First-principles data

compound, space group, system, functional, remark, substitution energy [eV]
SiO2, Pmma, "F substituting for O (site 2 of 4), 1 in 24", r²SCAN, doubtful: the cell's symmetry or starting geometry may have kept it from a lower structure, 3.55
MgPd₁₄Sb, P4/mmm, "Cd(Pd) (site 1 of 5), 1 in 28", OFR2, doubtful: it includes the strain energy of another functional's geometry, -0.93